Task: estimate the r2SCAN result for AgF16In2RbZr2(2-10) [P-1].
Answer: surface energy per unit area 0.37 J m⁻²

Task: estimate the r2SCAN result for Au5Al12Si [C2/m].
Answer: bulk modulus K 114 GPa

Q: What does r2SCAN give for Co2O3 [Pbcn]?
A: The formation enthalpy is -1.28 eV atom⁻¹.

Task: estimate the r2SCAN result for CoGa2Ir [Fm-3m] (spin polarisation off).
Answer: calculated density 12.63 g/cm³, E_coh 4.67 eV atom⁻¹ and DOS at the Fermi level 0.54 per eV per atom